Simulation summary

thermal ALD of CoSi2 on Co/Si-terminated CoSi2(110) from Co(EtCp)2, then SiH3CH3, doses: 10 Pa for 2 s then 100 Pa for 10 s, with 5 s purges by a mean-field microkinetic model on r2SCAN+rVV10//rev-vdW-DF2 (worse than guessing on published processes) (remark: this model missed its lab check; growth from the precursor alone may be false; the model has no sink for the precursor's carbon, so any that stays limits growth; no growth of CoSi2, with solid SiC favoured; that may be false, as this functional puts deposition too far uphill) → net Co growth per cycle (100 °C) 0.00 atoms/nm², net Si growth per cycle (100 °C) 0.00 atoms/nm², net Co growth per cycle (400 °C) 0.00 atoms/nm², net Si growth per cycle (400 °C) 0.00 atoms/nm²